crystal  symmetry  functional  V(300 K) from r2SCAN with phonon contributions [Å3/atom]
NbTaC$_{2}$  R$\bar{3}$m  r2SCAN, at 300 K with vibrations  11.28